SrPtH (space group P63/mmc) | r2SCAN+rVV10 | volume: 18.6 Å³/atom